Calculated properties

We ran DFT-r2SCAN on a (011̄2)-oriented surface of rhombohedral AgRuF₆ [R3̄] (terminated by F over 2 F, from the bulk band edges) and found that its ionization potential (IP) is 7.85 eV.

We ran DFT-HSE06 on a (110)-oriented surface of monoclinic SiP₂O₇ [P2₁/c] (terminated by O over half a plane of O, O, PO, PO, half a plane of O and O, from the bulk band edges) and found that its ionization potential (IP) is 12.06 eV.

When a (101̄1)-oriented surface of rhombohedral Ba₄PtO₆ [R3̄c] (terminated by O over 2 Ba, from the bulk band edges) is calculated with DFT-HSE06, the ionization potential (IP) is 3.14 eV.

We ran DFT-r2SCAN on the (100) surface of YP5 [P21/m] (ending in half a plane of Y over 3 P, from the bulk band edges) and found that its ionization potential (IP) is 4.64 eV.

We ran r²SCAN+rVV10 on the (001) surface of KC6O3NH2Cl2 [P-1] (ending in Cl over H, from the bulk band edges) and found that its ionization potential (IP) is 5.58 eV.

When the (001) surface of KGdMo2O8 [P-1] (ending in K over O, from the bulk band edges) is calculated with DFT-HSE06, the ionization potential (IP) is 6.76 eV.

We ran DFT-HSE06 on a (001)-oriented surface of orthorhombic Cd₂SnAs₄ [Pnma] (terminated by 2 As over 2 Cd, from the bulk band edges) and found that its ionization potential (IP) is 4.86 eV.

We ran DFT-r2SCAN on a (0001)-oriented surface of rhombohedral AgBiSe₂ [R3̄m] (terminated by half a plane of Ag over Se, from the bulk band edges) and found that its ionization potential (IP) is 4.79 eV.

We ran r²SCAN+U on a (110)-oriented surface of triclinic BaCaCo₂F₈ [P1̄] (terminated by 2 F over F, from the bulk band edges) and found that its ionization potential (IP) is 6.71 eV.

We ran r²SCAN+rVV10 on a (001)-oriented surface of orthorhombic InSbS₃ [Pnma] (terminated by S over Sb, from the bulk band edges) and found that its ionization potential (IP) is 6.23 eV.

When a (100)-oriented surface of tetragonal Mg₂TiO₄ (terminated by half a plane of O over Mg₃TiO₄, 2 O and 2 Ti, from the bulk band edges) is calculated with DFT-r2SCAN, the ionization potential (IP) is 7.26 eV.

We ran r²SCAN+rVV10 on a (001)-oriented surface of monoclinic Tl₂HfSe₃ [P2₁/m] (terminated by half a plane of Tl over Se, from the bulk band edges) and found that its ionization potential (IP) is 3.96 eV.